{"formula": "Tc3GaAl2Si3", "sg": "Pmmn", "case": "(001) surface", "xc": "DFT (r2SCAN)", "work function [eV]": 3.40}
{"formula": "MgAgAl", "sg": "Cmcm", "case": "(110) surface, terminated at a different atomic plane", "xc": "DFT (r2SCAN)", "work function [eV]": 4.30}
{"formula": "Ca3YO4", "sg": "R-3m", "case": "(01-18) surface", "xc": "DFT (r2SCAN)", "work function [eV]": 2.72}
{"formula": "orthorhombic dicobalt phosphide", "case": "(001) surface", "xc": "DFT (r2SCAN)", "work function [eV]": 4.74}
{"formula": "Fe3Be2Si3", "sg": "P4/mmm", "case": "(112) surface, without spin polarization", "xc": "DFT-PBEsol", "work function [eV]": 4.75}
{"formula": "SiB4CP4", "sg": "R3m", "case": "(11-20) surface", "xc": "DFT (r2SCAN)", "work function [eV]": 5.32}
{"formula": "Pb3Th5O4", "sg": "P4/mmm", "case": "(112) surface", "xc": "DFT (r2SCAN)", "work function [eV]": 3.16}
{"formula": "NaInPb2", "sg": "P4/mmm", "case": "(311) surface", "xc": "DFT (r2SCAN)", "work function [eV]": 3.36}